Calculated properties

| compound | case | theory | remark | result |
|---|---|---|---|---|
| a 5-layer stack of BN in Ab Ca Bc Cb Bc stacking | sites lettered from the bottom, anions in capitals | HSE06 on r2SCAN+rVV10 geometries | not checked against measurements | average electrostatic potential at the atoms of layer 2 relative to those of layer 1 (layers numbered from the bottom) -91.2 mV; average electrostatic potential at the atoms of layer 3 relative to those of layer 2 (layers numbered from the bottom) -114.5 mV; average electrostatic potential at the atoms of layer 4 relative to those of layer 3 (layers numbered from the bottom) -2.2 mV; average electrostatic potential at the atoms of layer 5 relative to those of layer 4 (layers numbered from the bottom) -21.7 mV |
| stack of α-In2Se3-type Ga2Se3 (fourfold side up), α-In2Se3-type Ga2Se3 (fourfold side down) and α-In2Se3-type Ga2Se3 (fourfold side down) (bottom to top) in AcBbA BaAcB AbBcA stacking | sites lettered from the bottom, anions in capitals | r2SCAN+rVV10 | not checked against measurements; rough, as the gap is nearly or fully closed | average electrostatic potential at the atoms of layer 2 relative to those of layer 1 (layers numbered from the bottom) 21.5 mV; interlayer electron transfer from layer 1 up to layer 2 -0.32 ×10¹² cm⁻²; average electrostatic potential at the atoms of layer 3 relative to those of layer 2 (layers numbered from the bottom) -1172.5 mV; interlayer electron transfer from layer 2 up to layer 3 -3.10 ×10¹² cm⁻² |
| 5-layer stack of WSe2 in AbA BcB CbC AcA CbC stacking | sites lettered from the bottom, anions in capitals | rev-vdW-DF2 with spin-orbit coupling | not checked against measurements | average electrostatic potential at the atoms of layer 2 relative to those of layer 1 (layers numbered from the bottom) -41.7 mV; average electrostatic potential at the atoms of layer 3 relative to those of layer 2 (layers numbered from the bottom) 0.0 mV; average electrostatic potential at the atoms of layer 4 relative to those of layer 3 (layers numbered from the bottom) 50.5 mV; average electrostatic potential at the atoms of layer 5 relative to those of layer 4 (layers numbered from the bottom) -59.6 mV |
| 7-layer stack of H-MoTe2 in AbA BcB CaC AbA BcB CaC AbA stacking | sites lettered from the bottom, anions in capitals | rev-vdW-DF2 | not checked against measurements | average electrostatic potential at the atoms of layer 2 relative to those of layer 1 (layers numbered from the bottom) -48.0 mV; average electrostatic potential at the atoms of layer 3 relative to those of layer 2 (layers numbered from the bottom) -58.9 mV; average electrostatic potential at the atoms of layer 4 relative to those of layer 3 (layers numbered from the bottom) -58.9 mV; average electrostatic potential at the atoms of layer 5 relative to those of layer 4 (layers numbered from the bottom) -58.9 mV; average electrostatic potential at the atoms of layer 6 relative to those of layer 5 (layers numbered from the bottom) -58.9 mV; average electrostatic potential at the atoms of layer 7 relative to those of layer 6 (layers numbered from the bottom) -66.1 mV |
| AbA BcB AbA BcB AbA polytype of 5-layer MoS₂ | sites lettered from the bottom, anions in capitals | rev-vdW-DF2 with spin-orbit coupling | not checked against measurements | average electrostatic potential at the atoms of layer 2 relative to those of layer 1 (layers numbered from the bottom) -51.1 mV; average electrostatic potential at the atoms of layer 3 relative to those of layer 2 (layers numbered from the bottom) 60.2 mV; average electrostatic potential at the atoms of layer 4 relative to those of layer 3 (layers numbered from the bottom) -60.2 mV; average electrostatic potential at the atoms of layer 5 relative to those of layer 4 (layers numbered from the bottom) 51.1 mV |
| 5-layer stack of WS2 in AbA BcB AbA BcB CbC stacking | sites lettered from the bottom, anions in capitals | DFT (LDA) | not checked against measurements | average electrostatic potential at the atoms of layer 2 relative to those of layer 1 (layers numbered from the bottom) -65.6 mV; average electrostatic potential at the atoms of layer 3 relative to those of layer 2 (layers numbered from the bottom) 76.9 mV; average electrostatic potential at the atoms of layer 4 relative to those of layer 3 (layers numbered from the bottom) -78.4 mV; average electrostatic potential at the atoms of layer 5 relative to those of layer 4 (layers numbered from the bottom) -12.9 mV |
| AbA CaC AcA CbC stacking polytype of 4-layer MoSe₂ | sites lettered from the bottom, anions in capitals | rev-vdW-DF2 | not checked against measurements | average electrostatic potential at the atoms of layer 2 relative to those of layer 1 (layers numbered from the bottom) 61.7 mV; average electrostatic potential at the atoms of layer 3 relative to those of layer 2 (layers numbered from the bottom) 0.0 mV; average electrostatic potential at the atoms of layer 4 relative to those of layer 3 (layers numbered from the bottom) -61.7 mV |
| a 6-layer stack of InSe in AbbA BccB CaaC AbbA BccB CaaC stacking | sites lettered from the bottom, anions in capitals | DFT (LDA) | not checked against measurements | average electrostatic potential at the atoms of layer 2 relative to those of layer 1 (layers numbered from the bottom) 9.4 mV; average electrostatic potential at the atoms of layer 3 relative to those of layer 2 (layers numbered from the bottom) -5.9 mV; average electrostatic potential at the atoms of layer 4 relative to those of layer 3 (layers numbered from the bottom) -8.1 mV; average electrostatic potential at the atoms of layer 5 relative to those of layer 4 (layers numbered from the bottom) -12.1 mV; average electrostatic potential at the atoms of layer 6 relative to those of layer 5 (layers numbered from the bottom) -33.8 mV |
| 3-layer stack of GaSe in AbbA CaaC AccA stacking | sites lettered from the bottom, anions in capitals | DFT (LDA) | not checked against measurements | average electrostatic potential at the atoms of layer 2 relative to those of layer 1 (layers numbered from the bottom) 41.2 mV; average electrostatic potential at the atoms of layer 3 relative to those of layer 2 (layers numbered from the bottom) -10.2 mV |
| stack of α-In2Se3-type In2S3 (fourfold side down), α-In2Se3-type In2S3 (fourfold side up) and α-In2Se3-type In2S3 (fourfold side up) (bottom to top) in AbBcA BaCcB CbAaC stacking | sites lettered from the bottom, anions in capitals | r2SCAN+rVV10 | not checked against measurements; rough, as the gap is nearly or fully closed | average electrostatic potential at the atoms of layer 2 relative to those of layer 1 (layers numbered from the bottom) -37.0 mV; interlayer electron transfer from layer 1 up to layer 2 0.71 ×10¹² cm⁻²; average electrostatic potential at the atoms of layer 3 relative to those of layer 2 (layers numbered from the bottom) 1492.3 mV; interlayer electron transfer from layer 2 up to layer 3 3.51 ×10¹² cm⁻² |
| a 3-layer stack of WSi2N4 in AbBcBbA BcCaCcB CbBaBbC stacking | sites lettered from the bottom, anions in capitals | DFT (LDA) | not checked against measurements | average electrostatic potential at the atoms of layer 2 relative to those of layer 1 (layers numbered from the bottom) 142.0 mV; average electrostatic potential at the atoms of layer 3 relative to those of layer 2 (layers numbered from the bottom) -0.7 mV |
| stack of α-In2Se3 (fourfold side up), α-In2Se3 (fourfold side down) and α-In2Se3 (fourfold side down) (bottom to top) in AcBbA BcCaB CaAbC stacking | sites lettered from the bottom, anions in capitals | rev-vdW-DF2 with spin-orbit coupling | not checked against measurements; rough, as the gap is nearly or fully closed | average electrostatic potential at the atoms of layer 2 relative to those of layer 1 (layers numbered from the bottom) 149.4 mV; average electrostatic potential at the atoms of layer 3 relative to those of layer 2 (layers numbered from the bottom) -787.0 mV |